Calculated properties

Compound & Space group & Method & Remark & Result \\
\hline
potassium sodium niobate & P4/mmm, tetragonal & rSCAN & doubtful: it includes the strain energy of another functional's geometry & enthalpy of formation -2.65 eV/atom \\
Fe$_{2}$MnGe & I4/mmm, tetragonal & GGA-PBEsol & - & theoretical bandgap energy 0.00 eV \\